Calculated properties

Q: What does r²SCAN+SOC give for BaCaZn (P4/nmm, No. 129)?
A: The formation energy is -0.1 eV per atom.